Simulation summary

| crystal | space group | case | theory | cell length a [Å] | lattice parameter c [Å] | ⟨dNN⟩ (dopant site, 4-fold coordination) [Å] | ΔV/V (per-atom volumes) [%] |
|---|---|---|---|---|---|---|---|
| Cl₅CuLi₄ | R3m, #160 | Mg atom occupying a Li lattice site (Mg_Li) (site 3 of 4), 1 of 16 replaced | r²SCAN | 3.901 | 46.93 | 2.450 | 2.582 |